Calculated properties

Q: What does LDA give for orthorhombic SiSe2 in Ibam (-1.5% biaxial strain in the (001) plane) (remark: doubtful: it relaxed to a cell whose proportions differ from the given one's by over 8%)?
A: The strain energy Es is 1.842 meV/atom and the average of the two in-plane principal stresses (tension taken as positive) is -0.532 GPa.

Q: What does MACE-MPA-0 (machine-learned potential) give for Fe2GePY in I4mm (uniaxial strain ε = +2.4% along [110])?
A: The strain energy Es is 4.259 meV/atom and the σ_uniaxial (tensile > 0) is 3.844 GPa.

Q: What does SevenNet-l3i5 (machine-learned potential) give for Co4Ni3Pd3 in P3m1 (uniaxial strain ε = +1% along [11-20])?
A: The strain energy Es is 0.691 meV/atom and the σ_uniaxial (tensile > 0) is 1.724 GPa.

Task: estimate the MACE-MPA-0 (machine-learned potential) result for Al3Ir2RuSc3 in P-62m (uniaxial strain ε = -3.6% along [0001]).
Answer: strain energy Es 10.25 meV/atom and σ_uniaxial (tensile > 0) -5.828 GPa

Task: estimate the PBEsol result for O6Sb2Sn in C2/c (-2.4% equibiaxial strain in (001), other strain components zero).
Answer: strain energy Es 14.03 meV/atom and average of the two in-plane principal stresses (tension taken as positive) -7.237 GPa

Task: estimate the PET-OMat-S (machine-learned potential) result for MgIrSn2 in Cmcm (+3% uniaxial strain along [001], other dimensions held).
Answer: strain energy Es 7.987 meV/atom and σ_uniaxial (tensile > 0) 3.895 GPa

Task: estimate the HSE06+D3 result for thiourea (thiocarbamide) in Pnma (uniaxial strain ε = +2.4% along [001]) (remark: doubtful: the cell may not be fully relaxed).
Answer: strain energy Es -0.028 meV/atom and σ_uniaxial (tensile > 0) 0.344 GPa

Task: estimate the PBEsol result for C3N6Y2 in C2/m (under biaxial strain of -2.4% in the (001) plane).
Answer: strain energy Es 8.295 meV/atom and average of the two in-plane principal stresses (tension taken as positive) -4.450 GPa

Q: What does PET-MAD-S 1.6 (machine-learned potential) give for silver aluminium diselenide in P-4m2 (under biaxial strain of -3% in the (001) plane)?
A: The strain energy Es is 10.07 meV/atom and the average of the two in-plane principal stresses (tension taken as positive) is -2.240 GPa.

Q: What does PBEsol give for Li2PbS2Se2Sn in P2 (under biaxial strain of -0.75% in the (001) plane)?
A: The strain energy Es is 0.487 meV/atom and the average of the two in-plane principal stresses (tension taken as positive) is -0.384 GPa.

Task: estimate the PET-OMat-S (machine-learned potential) result for C2N3Ti8 in C2/m (+1.5% equibiaxial strain in (001), other strain components zero).
Answer: strain energy Es 7.034 meV/atom and average of the two in-plane principal stresses (tension taken as positive) 5.999 GPa

Q: What does MACE-MPA-0+D3(BJ) (machine-learned potential) give for yttrium pentaphosphide in P2_1/m (under uniaxial strain of +3% in the [100] direction, other dimensions fixed)?
A: The strain energy Es is 3.949 meV/atom and the σ_uniaxial (tensile > 0) is 2.179 GPa.